DFT results

| Formula | Symmetry | Method | Cell volume per atom [Å^3/atom] |
|---|---|---|---|
| hexagonal AuSrP | No. 194 | DFT (r2SCAN) | 23.2 |
| cubic TlPdSb | No. 198 | DFT (r2SCAN) | 24.8 |